Simulation summary

MgHgSn$_2$P$_4$ (space group No. 82) was studied in r2SCAN+rVV10, where its rms displacement along one axis at 298 K (Mg) equals 0.115 Å, its rms displacement along one axis at 298 K (Hg) equals 0.138 Å, its rms displacement along one axis at 298 K (Sn) equals 0.098 Å and its rms displacement along one axis at 298 K (P) equals 0.101 Å.